Simulation summary

crystal  space group  system  method  remark  vacuum work function [eV]
TaW$_{5}$  C2/m  (100) slab, 9.5 Å film  r2SCAN  -  4.15
Y5Ir4In  P4/mmm  (110) surface, 4.7 Å film  r2SCAN+SOC  -  3.27
ScBiS2  -  (010) film, about 7 Å thick ({11-20} on the underlying hexagonal axes), with Y for the outermost Sc  PBEsol  doubtful  3.47
CaFeNiAs2  I-4m2  (100) surface, 4.0 Å film  PBEsol  not the ground state; doubtful: this method may have relaxed the cell to another structure than the given one  4.72